a-InGaZnO (In:Ga:Zn = 2:1:3), O atom (neighbours Zn at 1.95 Å (which has 4 O), Zn at 2.01 Å (4 O), Zn at 2.08 Å (4 O), Ga at 2.10 Å (4 O); 2.51 Å from the defect) at an O vacancy (charge +1; the missing O was bonded to 2 In, 1 Ga and 1 Zn; nearest metals Ga at 1.8 Å, In at 2.3 Å, In at 2.4 Å, Zn at 2.5 Å and Ga at 3.2 Å) by HSE06 on r2SCAN geometries (remark: a learned potential made the glass; it may ionize in a larger cell; this form is never the stable one in HSE06) → net s spin on the atom (in its PAW sphere) 0.007 electrons, net p spin on the atom (in its PAW sphere) 0.030 electrons
a-InGaZnO (In:Ga:Zn = 3:1:1), O atom (bonded to 3 In and 1 Zn; 3.17 Å from the defect) at an O vacancy holding one H (charge -1; as H on metal; the missing O was bonded to 3 In and 1 Ga; nearest metals Ga at 1.7 Å, In at 2.4 Å, In at 2.6 Å, In at 2.9 Å and In at 3.4 Å) by r2SCAN (remark: such values missed their lab check; a learned potential made the glass; it may ionize in a larger cell; metals trap two of the electrons, and in HSE06 such forms are almost never as stable as charge +1; includes a lasting rearrangement of the glass) → quadrupole coupling C_Q of ¹⁷O 1.43 MHz, field-gradient asymmetry η 0.39
L12 Pt3Ag in Pm-3m by RPBE (remark: not checked against measurements) → product ρλ of resistivity and mean free path (constant mean free path) 7.09 ×10⁻¹⁶ Ω m²
methylated amorphous SiO2 (a model of SiOCH), with 2.8 Si-CH3 and 1.4 OH per nm², reaction O-H* + Si(OH)(OtBu)3 → O-Si(OtBu)3* + H2O (Si(OH)(OtBu)3 = tris(tert-butoxy)(hydroxy)silane), 1.45 nm² cell by r2SCAN+rVV10 (remark: one patch of a glass that a learned potential made; the slab may have a lower form) → Bader charge of the reacting H atom at the transition state 0.68 e, Bader charge of the reacting Si atom at the transition state 3.33 e